Computed values

A neutral Si-on-C antisite (site 1 of 2) in SiC (space group P63mc) (under +3.6% of biaxial strain in the (0001) plane, 32-atom cell, Si-rich) was studied in PBE+D3 (remark: doubtful: it includes the strain energy of another functional's geometry), where its E_f equals 2.8 eV. A neutral H interstitial in YNbO4 (space group P2/c) (24-atom cell, from the pure elements) was studied in PBEsol, where its E_f equals 1.6 eV. A neutral Sn vacancy in Hf2CSn MAX phase (space group P63/mmc) (32-atom cell, from the pure elements) was studied in PBEsol (remark: doubtful), where its E_f equals 2.7 eV. Within PET-OMat-S (machine-learned potential), neutral interstitial hydrogen in MoWTiC₂ (space group R3m) (pure-element reservoirs, 35-atom supercell) is found to have an E_f of -0.3 eV. A neutral N vacancy (next to 6 Sc) in ScAlN2 (space group R-3m) (32-atom cell, from the pure elements) was studied in PBE, where its E_f equals 3.9 eV. Neutral interstitial copper in InY₃N₄ (space group Pmmm) (pure-element reservoirs, 32-atom supercell) was studied in LDA (remark: doubtful: it includes the strain energy of another functional's geometry), where its E_f equals 3.7 eV. Within PBEsol, a neutral platinum-site vacancy in PtPdTe₂Se₂ (space group P3m1) (pure-element reservoirs, 24-atom supercell) is found to have an E_f of 1.8 eV. Within PET-OMAD-S (machine-learned potential), a neutral Ge-on-Si antisite (next to 2 C) in Si4C3Ge (space group Pmm2) (32-atom cell, from the pure elements) (remark: doubtful) is found to have an E_f of 0.6 eV. Within PBE+D3(BJ), a neutral sulfur-site vacancy (site 1 of 4) in NbTa₃S₈ (space group C2/m) (pure-element reservoirs, 24-atom supercell) is found to have an E_f of 3.4 eV. A neutral oxygen-site vacancy in double perovskite barium magnesium rhenium oxide (pure-element reservoirs, 30-atom supercell) was studied in WC (remark: doubtful: it includes the strain energy of another functional's geometry), where its E_f equals 5.5 eV. Within r2SCAN+rVV10, a neutral titanium-site vacancy (site 1 of 3) in Ti₃CN₂ (space group P3̄m1) (pure-element reservoirs, 48-atom supercell) (remark: doubtful: it includes the strain energy of another functional's geometry) is found to have an E_f of 3.6 eV. Within PBEsol, a neutral Se vacancy (site 2 of 2) in Mo2SSe2Te (space group P3m1) (24-atom cell, from the pure elements) (remark: doubtful: it includes the strain energy of another functional's geometry) is found to have an E_f of 3.2 eV. A neutral O vacancy (next to 2 Si and 1 Sn) in SnSiO4 (space group P-421m) (24-atom cell, from the pure elements) was studied in PBE+D3(BJ) (remark: doubtful: it includes the strain energy of another functional's geometry), where its E_f equals 3.8 eV. A neutral Te vacancy in alpha-GeTe (space group R3m) (32-atom cell, Te-rich) was studied in MACE-MPA-0 (machine-learned potential), where its E_f equals 2.0 eV. A neutral native carbon interstitial in ScBC (space group P6₃/mmc) (pure-element reservoirs, 24-atom supercell) was studied in PBEsol, where its E_f equals 5.8 eV. Within PET-OMat-S (machine-learned potential), a neutral tantalum-site vacancy in rock-salt tantalum(IV) carbide (32-atom cell, Ta-rich growth conditions) is found to have an E_f of 3.5 eV. A neutral calcium-on-tungsten antisite defect (site 2 of 2) in W₂CaBaO₈ (space group I4̄) (pure-element reservoirs, 24-atom supercell) was studied in LDA (remark: doubtful: it includes the strain energy of another functional's geometry), where its E_f equals 6.6 eV. A neutral hydrogen-site vacancy (site 2 of 2) in H₄NF (space group P6₃mc) (pure-element reservoirs, 36-atom supercell) was studied in SevenNet-0 (machine-learned potential), where its E_f equals 3.0 eV. Within LAK, a neutral Cu-on-Ru antisite in RuCuAl4 (space group R-3m) (24-atom cell, from the pure elements) (remark: doubtful: it includes the strain energy of another functional's geometry) is found to have an E_f of 0.6 eV. Within PET-OMAD-S (machine-learned potential), neutral interstitial hydrogen in Cd₅Cu₂ (space group P6₃/mmc) (28-atom cell, Cd-rich growth conditions) is found to have an E_f of 0.4 eV. Within PBE, a neutral oxygen-site vacancy (site 2 of 4) in HfZrO₄ (hafnium zirconate) (space group Pc) (pure-element reservoirs, 24-atom supercell) is found to have an E_f of 6.1 eV. A neutral N vacancy (site 6 of 6) in GaAl5N6 (space group Cm) (36-atom cell, from the pure elements) was studied in PBE, where its E_f equals 5.7 eV. Within PBE, a neutral nitrogen-site vacancy in willemite-II trisilicon tetranitride (28-atom cell, N-rich growth conditions) (remark: doubtful) is found to have an E_f of 5.0 eV. Within PBEsol, a neutral selenium-site vacancy (5-fold site) in MnNi₆Se₈ (space group Fm3̄m) (pure-element reservoirs, 30-atom supercell) (remark: doubtful: it includes the strain energy of another functional's geometry) is found to have an E_f of 1.9 eV.